Computed values

freestanding (110)-oriented tetragonal ZrO$_{2}$ (P42/nmc) thin film with a thickness of 6 cation layers, indexed with a = 3.6 Å, b = 3.6 Å, c = 5.2 Å, 2 × (O → NH) per 26 Å² on each surface by one-shot HSE06 on r2SCAN+rVV10 orbitals and geometries (remark: not checked against measurements; it may have no barrier to the lower form; sensitive to the arrangement of H; only metastable; the k-mesh can miss a band edge) => mean ionization potential (IP) of the top and bottom surfaces 6.25 eV, depth of the conduction band minimum below the vacuum level, averaged over both faces 2.00 eV, calculated band gap (counting any surface states) 4.25 eV
the gas-phase dissociative electron attachment e⁻ + SiBr2I → SiBr2 + I⁻ by r2SCAN-D4//ωB97X-D3(BJ) (remark: not checked against measurements) => 0 K thermochemical threshold energy -1.28 eV
organosilicate glass (SiCOH) with CH2 as a quarter of its bridges (modelled as Si32C16O48H32), reaction Si-C + H2 → Si-H + H-C of one molecule with one Si-C bond, at one 1.87 Å bond picked as typical, with the attacked Si bonded to 1 O and 3 C, and the leaving C to 2 H and 2 Si at angles of 109°, 110° and 116° to the bond, with the molecule beside it, before it reacts by r2SCAN+rVV10 (remark: the glass is a bond-switching model) => Bader charge on the attacked Si atom 2.92 e, atoms-in-molecules (AIM) net charge of the leaving carbon -1.44 e, Bader charge q of the attacking H from the incoming molecule 0.00 e, transferred-H Bader charge 0.00 e
dissociation of adsorbed SiH$_{2}$F$_{2}$ into SiH$_{2}$F* and F* on Si-terminated C54 TiSi$_{2}$(111) by RPBE//rev-vdW-DF2 => saddle-point energy with respect to the gaseous reactant 1.01 eV
bare wurtzite ZnO(10-10), Hf atom (in Cl2Hf; bonded to 2 Cl, and to 4 O of the surface) of the adsorbed product of the step HfCl3* → HfCl2* + Cl* (earlier: HfCl4 dissociates at its bond to Cl), coverage 0.75 per nm² by r2SCAN ΔSCF on r2SCAN+rVV10 geometries (remark: not checked against measurements; the product may have lower forms; less sure for a transition metal in a compound) => ΔE$_{B}$(Hf 4f7/2) relative to Hf bound to 4 Cl in HfCl$_{4}$(g) -2.37 eV, Hf 4f7/2 initial-state shift vs. Hf bound to 4 Cl in HfCl$_{4}$(g) -1.11 eV, screening contribution to the Hf 4f7/2 binding energy shift with respect to Hf bound to 4 Cl atoms in gaseous HfCl$_{4}$ -1.26 eV
GaN, point defect Ru$_{Ga}$, charge state +1, free-carrier scattering neglected, defect concentration 1 × 10²⁰ cm⁻³, directionally averaged by HSE06 (partly with r2SCAN force constants) + T-matrix and Boltzmann transport (remark: the same calculation in r2SCAN missed its lab check on dopants that give free carriers; the defect's scattering is probably a little low; from a small supercell, whose images affect the defect strongly) => lattice thermal conductivity at 300 K with defect scattering from force-constant changes only 178 W m-1 K-1
Sn on W's site in amorphous W2C, mean over sites by DFT (r2SCAN) (remark: not checked against measurements; a learned potential made the glass) => formation energy of the substitutional atom, bulk Sn and W references 1.92 eV
F_O in amorphous Ga-Zn oxide (Ga:Zn = 1:1), O position with first-shell Ga at 1.83, 1.88 Å and Zn at 1.99 Å in the undefected host, E$_{F}$ at the CB minimum, (1/2)F$_{2}$ and (1/2)O$_{2}$ as energy references by HISS (remark: a learned potential made the glass; not checked against measurements; one site in one model; includes a lasting rearrangement of the glass) => defect formation energy E^f[X^q] for q = -1 -0.11 eV